{"formula": "orthorhombic Ru3CuPtNi7", "sg": "Pmmm", "case": "lattice parameters set to Fe3CuPtNi7 values", "xc": "HSE", "theoretical bandgap [eV]": 0.0}
{"formula": "hexagonal RbKNaSb", "sg": "P63mc", "xc": "HSEsol", "theoretical bandgap [eV]": 0.8}
{"formula": "monoclinic MoAu5", "sg": "P2/m", "case": "biaxially strained by -0.8% in the (001) plane", "xc": "HISS", "theoretical bandgap [eV]": 0.0}
{"formula": "monoclinic Rb2CdGeSe4", "sg": "C2", "xc": "optB88-vdW", "theoretical bandgap [eV]": 0.9}
{"formula": "trigonal Li2TeCl6", "sg": "P-31c", "xc": "r²SCAN", "theoretical bandgap [eV]": 3.2}
{"formula": "tetragonal HfZrO4", "sg": "P4/nmm", "xc": "TPSSh", "theoretical bandgap [eV]": 4.5}
{"formula": "InTaNi2", "sg": "P4/mmm", "case": "on the lattice of AlTaNi2", "xc": "HSE", "theoretical bandgap [eV]": 0.0}
{"formula": "orthorhombic C6H4ClN3", "sg": "Fdd2", "xc": "r2SCAN+D3(BJ)", "theoretical bandgap [eV]": 3.4}